DFT results

When Ru(CH₃)* → Ru(CH₂)* + H* on Ru(0001) is calculated with rev-vdW-DF2, the C-H separation at the saddle point for the dissociating bond is 1.55 Å, the magnitude of the imaginary vibrational wavenumber at the saddle point, slab kept rigid is 894 cm-1, the net Bader charge of the adsorbate at the transition state is -0.18 e and the ΔZPE‡ (forward) is -0.12 eV.